When a film, in (110) orientation, of ZnAgTi4 (thickness ≈ 8 Å, Cu substituted for the outermost Ag) is calculated with HSE06 hybrid DFT, the calculated band gap Eg is 0.00 eV.
We ran HSE06 hybrid DFT on the (11-20) face of CuSrAs in P-6m2 (t_film = 6.2 Å) and found that its calculated band gap Eg is 0.49 eV.
When the (11-20) face of CdCaPH in P6_3mc (t_film = 6.3 Å) is calculated with HISS, the calculated band gap Eg is 2.29 eV.
When the (110) surface of NbW2Mo in F-43m (6.7 Å film) is calculated with r2SCAN meta-GGA, the calculated band gap Eg is 0.00 eV.
We ran LDA (VWN) on the (100) face of ZnRh2Ir in I4/mmm (t_film = 7.6 Å) and found that its calculated band gap Eg is 0.00 eV.
We ran HSE06 hybrid DFT on the (11-20) face of AgTi3Te6 in R-3 (t_film = 6.6 Å) and found that its calculated band gap Eg is 0.00 eV.
We ran GGA-PBEsol on Ru2Ni3AlSi4 in Cmmm and found that its calculated band gap Eg is 0.00 eV.
When SrMgZnCuSi2 in C2/m is calculated with GAM, the calculated band gap Eg is 0.00 eV.